First-principles data

With DFT-PBE, we obtain for AlB2-type ZrB2 (P6/mmm, No. 191) ((0001)-plane biaxial strain: -1.2%) a density of states within about 0.2 eV of the Fermi level of 0.100 states/eV per atom, an energy relative to the unstrained cell of 5.461 meV/atom and a mean in-plane stress, positive in tension of -6.862 GPa.

With DFT-r2SCAN, we obtain for trigonal WMoN2 (P-3m1, No. 164) a density of states within about 0.2 eV of the Fermi level of 0.417 states/eV per atom and a mean Fermi velocity of 7.672 10⁵ m/s.

Calculations on 1T-TaSe2 with optB88-vdW yield a density of states within about 0.2 eV of the Fermi level of 0.591 states/eV per atom and a mean Fermi velocity of 4.591 10⁵ m/s.

With DFT (LDA), we obtain for La2TiFeO6 (P4/mmm) (on the lattice of La2TiScO6) a density of states within about 0.2 eV of the Fermi level of 0.418 states/eV per atom, a spin polarisation near the Fermi level of -51.78 % and a largest spin moment on one atom of 1.942 μB.